Calculated properties

1. Rb2Hf2SnO7 (No. 2): r2SCAN high-frequency dielectric constant 3.16, frequency of the lowest Γ-point optical mode 38 cm⁻¹, highest phonon frequency at Γ with the non-analytical term correction 662 cm⁻¹
2. LiCaAs (No. 62): r2SCAN high-frequency dielectric constant 7.88
3. cubic K2Sn2O3: r2SCAN high-frequency dielectric constant 4.74
4. Ga2TeS2 (No. 109): r2SCAN high-frequency dielectric constant 6.02
5. Li3Sc(BO3)2 (No. 1): HSE06 high-frequency dielectric constant 2.86, frequency of the lowest Γ-point optical mode 126 cm⁻¹, highest phonon frequency at Γ with the non-analytical term correction 1428 cm⁻¹, reciprocal effective permittivity for polarons (1/ε∞ − 1/ε0) 0.258
6. Ba2CaBr3Cl3 (No. 189): r2SCAN high-frequency dielectric constant 3.40
7. PbFCl-type SrIF: r2SCAN high-frequency dielectric constant 3.23, lowest optical phonon frequency 56 cm⁻¹, maximum phonon frequency ω_max 355 cm⁻¹
8. CaPb3Br8 (No. 221): r2SCAN high-frequency dielectric constant 4.71
9. SnF2 (Fdd2): r2SCAN high-frequency dielectric constant 3.08, frequency of the lowest Γ-point optical mode 79 cm⁻¹, highest phonon frequency at Γ with the non-analytical term correction 455 cm⁻¹, mean polar phonon frequency 124 cm⁻¹
10. NaScTi2O6 (P21/m): HSE06 high-frequency dielectric constant 5.13, frequency of the lowest Γ-point optical mode 66 cm⁻¹, highest phonon frequency at Γ with the non-analytical term correction 864 cm⁻¹
11. MgBe2N2 (No. 164): r2SCAN high-frequency dielectric constant 4.37, lowest optical phonon frequency 329 cm⁻¹, highest phonon frequency at Γ with the non-analytical term correction 980 cm⁻¹, reciprocal effective permittivity for polarons (1/ε∞ − 1/ε0) 0.142
12. K2Pd3Te4 (R-3m): r2SCAN high-frequency dielectric constant 8.18
13. LuCuSe2 (No. 10): r2SCAN high-frequency dielectric constant 8.46, frequency of the lowest Γ-point optical mode 60 cm⁻¹, maximum phonon frequency ω_max 221 cm⁻¹
14. K2WO4 (No. 12): r2SCAN high-frequency dielectric constant 2.53, frequency of the lowest Γ-point optical mode 36 cm⁻¹, highest phonon frequency at Γ with the non-analytical term correction 942 cm⁻¹
15. AgNbO3 (No. 12): r2SCAN high-frequency dielectric constant 4.72, frequency of the lowest Γ-point optical mode 48 cm⁻¹, highest phonon frequency at Γ with the non-analytical term correction 866 cm⁻¹, mean polar phonon frequency 124 cm⁻¹
16. Li2PbGeO4 (No. 121): r2SCAN high-frequency dielectric constant 4.35, frequency of the lowest Γ-point optical mode 90 cm⁻¹, highest phonon frequency at Γ with the non-analytical term correction 770 cm⁻¹, mean polar phonon frequency 98 cm⁻¹
17. TlC4N3 (P-1): r2SCAN high-frequency dielectric constant 3.02, frequency of the lowest Γ-point optical mode 21 cm⁻¹, highest phonon frequency at Γ with the non-analytical term correction 2274 cm⁻¹
18. SnBrF (No. 63): r2SCAN high-frequency dielectric constant 6.06
19. CsTaB2O6 (No. 31): r2SCAN high-frequency dielectric constant 3.21, frequency of the lowest Γ-point optical mode 14 cm⁻¹, highest phonon frequency at Γ with the non-analytical term correction 1533 cm⁻¹, mean polar phonon frequency 119 cm⁻¹
20. ScPa3N6 (No. 148): r2SCAN high-frequency dielectric constant 9.03, lowest optical phonon frequency 71 cm⁻¹, highest phonon frequency at Γ with the non-analytical term correction 670 cm⁻¹, maximum principal refractive index n_max 3.05, max. principal BEC of Sc 5.00 e
21. HgICl (No. 26): r2SCAN high-frequency dielectric constant 4.68
22. K2Te3 (No. 62): r2SCAN high-frequency dielectric constant 7.94, frequency of the lowest Γ-point optical mode 27 cm⁻¹, highest phonon frequency at Γ with the non-analytical term correction 159 cm⁻¹
23. BaSr2SiO5 (No. 140): r2SCAN high-frequency dielectric constant 3.37, frequency of the lowest Γ-point optical mode 82 cm⁻¹, highest phonon frequency at Γ with the non-analytical term correction 982 cm⁻¹, mean polar phonon frequency 171 cm⁻¹
24. Ag3AsBr6 (C2/m): r2SCAN high-frequency dielectric constant 6.61, frequency of the lowest Γ-point optical mode 22 cm⁻¹, highest phonon frequency at Γ with the non-analytical term correction 199 cm⁻¹, mean polar phonon frequency 24 cm⁻¹